DFT results

Experimentally, LiInTe2 (chalcopyrite, I-42d) has a band gap of 1.46 eV. Calculations on lithium indium telluride (P3m1) with DFT-HSE06 yield a calculated VBM–CBM gap of 1.01 eV. Calculations on defect chalcopyrite Hg2SnSe4 with DFT-HSE06 yield a calculated VBM–CBM gap of 1.09 eV. Calculations on Tl2I3Br (I4mm) with r2SCAN+rVV10 yield a calculated VBM–CBM gap of 1.75 eV. Calculations on K4Po3 (P6_3/mmc) with DFT-HSE06 yield a calculated VBM–CBM gap of 1.36 eV. With DFT-HSE06, we obtain for cotunnite-type barium bromide a calculated VBM–CBM gap of 5.34 eV. With DFT-HSE06, we obtain for BeNH (P4/nmm) a calculated VBM–CBM gap of 4.64 eV. With DFT-PBEsol, we obtain for K2Lu3Zn6Ge4 (P-3m1) a calculated VBM–CBM gap of 0.00 eV. Calculations on GaPN2 (Pc) with DFT-HSE06 yield a calculated VBM–CBM gap of 3.27 eV. Calculations on KGeIF2 (P2_1/m) with DD-r2SCANH with spin-orbit coupling yield a calculated VBM–CBM gap of 5.21 eV. Calculations on Cs2Se3S2 (Cmc2_1) with DFT-r2SCAN yield a calculated VBM–CBM gap of 1.37 eV. With DFT-HSE06, we obtain for Li2ICl (Fd-3m) a calculated VBM–CBM gap of 4.53 eV. Calculations on Hg2Nb2O6Se (I-42d) with DFT-HSE06 yield a calculated VBM–CBM gap of 3.18 eV. With DD-r2SCANH with spin-orbit coupling, we obtain for Li4UO5 (I4/m) a calculated VBM–CBM gap of 4.62 eV. With DFT-HSE06, we obtain for BC6N (P222_1) a calculated VBM–CBM gap of 4.39 eV. With GW (G₀W₀@r2SCAN), we obtain for Rb2B2Se7 (C2/c) a calculated VBM–CBM gap of 3.55 eV. Calculations on Li4Au2InSn (P-4m2) with DFT-r2SCAN yield a calculated VBM–CBM gap of 0.00 eV.